Calculated properties

According to r²SCAN, an O atom (bonded to 1 Ga and 2 Zn; 2.49 Å from the defect) at an O vacancy holding one H (charge +1; as H on metal; the missing O was bonded to 2 Ga and 2 Zn; nearest metals Zn at 1.7 Å, Ga at 1.7 Å, Ga at 2.3 Å, Zn at 2.6 Å and Zn at 3.6 Å) in amorphous InGaZnO4 (remark: such values missed their lab check; a learned potential made the glass) has a ¹⁷O quadrupole coupling constant (C_Q) of 4.27 MHz and an electric field gradient asymmetry parameter of 0.77.